Cl₂FrK₂ORb (space group I4mm) | r²SCAN (remark: doubtful) | hole mass (harmonic mean over directions): 1.690 m_e
Al₂Se₅ (space group I4/m), (001) plane strained biaxially by -1% | PBEsol+D3(BJ)-ATM | energy relative to the unstrained cell: 1.185 meV/atom | mean in-plane stress, positive in tension: -0.889 GPa
PSeCl (space group P3m1), on the lattice of AsSeCl | PBEsol+D3 | lowest optical phonon at the zone centre (negative if imaginary): 100.8 cm⁻¹
ordered GaP₀.₅Sb₀.₅ (space group I4̄2d) | LDA | formation energy: -0.26 eV/atom
LiRhF4 (space group Cmmm) | rVV10 | elastic Debye temperature: 357.4 K
TiTa2Nb5 (space group I4/mmm) | GGA-PBEsol | formation energy: 0.01 eV/atom
BaCu3B2 (space group P6/mmm) | LDA | density of states within about 0.2 eV of the Fermi level: 0.389 states/eV per atom
Al₂AsGaP₂ (space group I4̄m2) | GGA-PBEsol | bulk modulus: 81 GPa
HgMgSe₃Zn (space group P3m1), (112̄0) plane strained biaxially by -2% | AM05 | volume: 25.5 Å³/atom
Ba₂CCl₂N₂ (space group C2/m) | N12 | electron effective mass: 0.52 m_e
I₆VZr (space group P3̄1m), external pressure of 8 GPa | mBJ (remark: not the ground state) | largest spin moment on one atom: 2.097 μB
alpha-cristobalite SiO2 (space group P41212), +2% biaxial strain in the (100) plane, other dimensions held | HSE | theoretical band gap: 7.33 eV [expt.: unstrained SiO2 (quartz, P3121): band gap = 9.0 eV (approximate)]
BaF₆Mo (space group R3̄) | LDA+SOC | theoretical band gap: 0.00 eV
Ge₂O₈SnTi (space group Imm2) | GGA-PBEsol | electron effective mass: 0.53 m_e
IO₆PtRb (space group P312) | LDA | formation energy: -1.12 eV/atom
NiO₆SeSr (space group P312) | HSE | theoretical smallest direct gap: 3.119 eV